compound  symmetry  functional  V/N [Å³/atom]
Zr₂B₂C  R-3m  DFT (r2SCAN)  11.4
Hg13Te2  P-3m1  r2SCAN+rVV10  28.3
Hf₆Pt₇Ge₃As₄  R3  DFT (PBEsol)  19.8
In₂SiO₄  Fd-3m  DFT (r2SCAN)  12.7
Ni₁₂Ga₄N₃  Im-3m  DFT (r2SCAN)  10.6
LaY₂O₃(OH)Se  R-3m  optB86b-vdW  15.7
half-Heusler ScPtSb  F-43m  DFT (r2SCAN)  21.4
CuBe11Se12  Fdd2  r2SCANh  19.8